Formula & Symmetry & System & Functional & Remark & Result \\
\hline
the reaction HCOO* → HCO* + O* on Ru(0001) & - & - & harmonic transition-state theory on optB88-vdW//rev-vdW-DF2 & the same calculation in rev-vdW-DF2 missed its lab check on barriers & lg(k_fwd/s⁻¹) at 200 °C 2.8; lg(k_fwd/s⁻¹) at 300 °C 4.5; lg(k_fwd/s⁻¹) at 400 °C 5.7; log10 of the reverse rate coefficient in s⁻¹ per surface site at 300 °C, for unit coverages of the reacting species 3.4 \\
a-Si₃N₄ surface bearing 4.3 NH₂ groups and 4.3 NH groups per nm² & - & reaction Hacac → acac* + H* (by O-H scission, opening one of the surface's Si-N bonds; Hacac = acetylacetone (enol)), supercell area of 1.16 nm² & rev-vdW-DF2//r2SCAN+rVV10 & not checked against measurements; its edge-sharing tetrahedra may be unusually reactive; one patch of a glass that a learned potential made; the slab has a lower form & E(adsorbed products) − E(separated reactants) -0.57 eV \\
4H-silicon carbide & P6₃mc, #186 & missing Si atom, 4H polytype, charge -1, spin 3/2, on the hexagonal site of Si, about C3v symmetry, nucleus: C with 4 Si at 1.88 to 1.91 Å, 2.96 Å from the atom with the most spin, mean of 3 alike & PBEsol on HSE06 geometries & - & isotropic ¹³C hyperfine coupling constant 4.83 MHz; anisotropic ¹³C HFC A_aniso (A∥ = A_iso + 2A_aniso) 1.25 MHz; Voronoi atomic spin population ρ 0.035 electrons \\
Si0.5Ge0.5(100)-(2×1), with one H on each dimer atom, then modified (H replaced by F: 3.3 per nm²) & - & recoil ejection of F from the surface, PKA: outermost F with 1 F–Si bond to the surface, direction: outward normal, cell: 1.22 nm², temperature: 0 K & PBEsol on r2SCAN geometries & not checked against measurements & rigid dissociation energy for loss of neutral F (no atoms relaxed) 6.20 eV \\
surface reaction CH₃OH* → CH₂OH* + H* on the Si-terminated PtSi(011) surface (axes b < a < c) & - & - & rev-vdW-DF2 & - & dTS(C-H), breaking bond 2.39 Å; transition-state imaginary-mode wavenumber with immobile slab atoms, sign dropped 107 1/cm; net adsorbate charge at the transition state from Bader analysis -0.27 e; ΔE_ZPE‡ for the forward reaction -0.20 eV \\
a-InGaO (In:Ga = 3:1) & - & free of defects & r2SCAN with semicore states & such values missed their lab check, which had only other elements; a learned potential made the glass & site- and sample-averaged magnitude of the quadrupolar coupling C_Q for ¹¹⁵In (4 quenched samples) 223 MHz; average absolute indium-115 quadrupole coupling constant C_Q (smallest of 4 quenched samples) 210 MHz; mean absolute C_Q(¹¹⁵In), max. of 4 quenched samples 236 MHz; scatter (1σ) of the mean size of the quadrupole coupling C_Q of ¹¹⁵In (over 4 quenched samples) 13 MHz \\
CoSi₂ (cobalt disilicide) & Fm3̄m, #225 & vacancy-mediated migration of Mo, substitutional on the Co site, paired with V_Co & RPBE on r2SCAN geometries & not checked against measurements; a structure wasn't relaxed in its final electronic state; an upper bound; activation energies built on it missed their lab check & migration barrier in all three dimensions 2.24 eV; energy of the highest solute–vacancy exchange transition state above the lowest-energy solute–vacancy pair 1.16 eV \\
V_O + H near the interface of a-SiO₂ on a-InGaZnO₄ & - & 1.3 Å into the a-InGaZnO₄ from interface 1 & HSE06 & one site in one model; a lower structure may be missing; the passivant doesn't stay bonded at the defect; includes a wider rearrangement of the stack; not checked against measurements & hydrogen binding energy with respect to interstitial H 6.0 Å into amorphous InGaZnO₄ (positive = bound), Fermi level at the valence-band maximum of amorphous InGaZnO₄ 0.10 eV; binding energy (positive if bound) relative to interstitial H 6.0 Å into the amorphous InGaZnO₄, Fermi level at mid-gap of amorphous InGaZnO₄ 0.10 eV; EB, positive when bound, relative to interstitial H 6.0 Å deep in amorphous InGaZnO₄, EF = E_CBM of amorphous InGaZnO₄ 0.10 eV \\
gas-phase dissociation Hf(NMe2)4 → Hf(NMe2)3 + NMe2 & - & - & ωB97M-V//ωB97X-D3(BJ) & not checked against measurements & bond dissociation energy (BDE) at 0 K 4.15 eV \\
SiH₃SiH₂SiH₂ on the Ru/Si-terminated CsCl-type RuSi(110) surface & - & - & rev-vdW-DF2 & this method missed its lab check; an adsorbate has partly split & formation energy with SiH₄(g) and H₂(g) as reference states -3.32 eV \\
product complex of the gas-phase ligand exchange SiH3N(CH3)2 + Zn(C2H5)2 → SiH2(CH2CH3)(N(CH3)2) + ZnH(C2H5) & - & S = 0 & PBE0-D3(BJ)//ωB97X-D3(BJ) & not checked against measurements & 298 K enthalpy referenced to the isolated reactants -68.3 kJ mol⁻¹ \\
S at the Cu(111)/Ru(0001) coincidence interface & - & solute coverage 1 atom per 0.72 nm², 13:12 coincidence cell, 16.1° rotation, Ru strained -2.7% and -2.7% & r2SCAN & not checked against measurements; an idealized interface, with no sites tried inside the Ru; the conductor would break within itself first & free-surface segregation energy E_seg (substitutional site in bulk Cu → Ru fracture surface, negative if bound) -3.32 eV \\